the reaction BH3* + I* → BH2* + HI* on Mo(111)
functional: r2SCAN+rVV10//rev-vdW-DF2
remark: not checked against measurements
reaction energy (each species adsorbed separately): 2.36 eV

TiN(111) + 1 ML O (next-layer N sites) + 1/3 ML H (on O), reaction Ru(tmm)(CO)3 → Ru(tmm)(CO)2* + CO (Ru(tmm)(CO)3 = tricarbonyl(trimethylenemethane)ruthenium) at a full inhibitor layer of trimethoxy(propyl)silane (bound by Si(nPr)(OMe)3 + H* → SiC5H13O2* + CH4O; 1.8 per nm²), less one molecule per cell,, supercell area of 1.62 nm²
functional: r2SCAN+rVV10
remark: not checked against measurements; other bonds change too
reaction energy (from the separated reactants to the adsorbed products): 0.24 eV
reaction energy (from the separated reactants to the separated products): 0.50 eV